Computed values

r²SCAN+rVV10 gives CsAgTe3 in C2/c a shear modulus μ of 7 GPa and a modulus of elasticity of 18 GPa.

r²SCAN+rVV10 gives the (112) surface of La4Co in I41/amd (no spin) a specific surface energy of 0.89 J m⁻².

r2SCAN gives ScTi2N3 in I4/mmm a minimum eigenvalue of the electron-phonon resistivity tensor ρ_e-ph at room temperature of 29.02 μΩ cm.

PBEsol predicts that Hf2CuGe4 in Cmcm has a net magnetization of 0.00 μB per atom.

r²SCAN+rVV10 predicts that SrNi2Ge in P63/mmc has a photon-energy span of the hyperbolic band of 0.88 eV, a CIELAB chroma C*_ab of 4, a L* colour parameter of 72, an a* of 3, a CIE b* of -3 and a minimum plasma energy over polarizations of 1.65 eV.

r2SCAN predicts that Cd3Se2S in Cmc21 has a formation enthalpy of -0.78 eV atom⁻¹.

r2SCAN gives G-phase Ta6Fe16Si7 in Fm-3m a largest site-resolved magnetic moment of 2.29 μ_B, a μ_0M_s of 0.00 T, an absolute DOS spin polarization at E_F of 0.00 % and a ferromagnetic stabilization energy relative to the lowest competing magnetic order of -36 meV per magnetic atom.

Experimentally, TiO2 (P42/mnm) has a formation enthalpy of -944 kJ/mol (rutile, 298 K). r2SCAN predicts that rutile titanium dioxide in P42/mnm has a formation enthalpy of -3.33 eV atom⁻¹.